SiO2 on (001)-oriented Si (structure model 3), Si dangling bond (backed by three Si, a centre of the Pb family) with added OH near the interface, 0.9 angstroms inside the silicon from interface 1 / HISS (remark: one site in one model; shallow levels aren't counted; a lower structure may be missing; includes a wider rearrangement of the stack) / charge state stable for all Fermi levels in the Si band gap 0.00 e